Simulation summary

VASP (PBE) and PyCCE gives NV in diamond (charge state −1, cap: Ge, strain: (+1, +1, 0)%, ¹³C abundance: 0.57%) a ¹³C isotropic hyperfine constant a at the C1 site of 96.6 MHz, a nuclear spin memories per defect of 0.167, a T2,Ramsey of 4.08 µs and a Hahn-echo coherence time T2 of 1.73 ms.